DFT results

formula & space group & system & theory & remark & work-function shift Δφ with respect to the clean surface [eV] \\
\hline
cubic rhodium & Fm-3m, #225 & atomic F_ads on the (111) face, unreconstructed vicinal (332), close-packed B-type steps (triangular microfacet), terrace width 12.3 Å, one F per 8.0 Å of step length, F at a step site bound to 2 step-edge Rh & PBEsol & converged only to about 0.04 eV & 0.44 \\
cubic copper & Fm-3m, #225 & atomic Br_ads on the (111) face, stepped (557) surface, unreconstructed, close-packed {100}-faceted steps, 12.4 Å terraces, Br adsorbed every 7.6 Å along the step, coordinated to 2 step-edge Cu & PBEsol & converged only to about 0.04 eV & 0.30 \\
Ir & Fm-3m & solute Co on the (111) surface, unreconstructed, with the B step (close-packed, with a triangular microfacet), on the vicinal (332) surface with terraces 12.5 Å wide, one Co per 8.1 Å of step, with Co attached to the step as an adatom & PBEsol & converged only to about 0.04 eV & -0.13 \\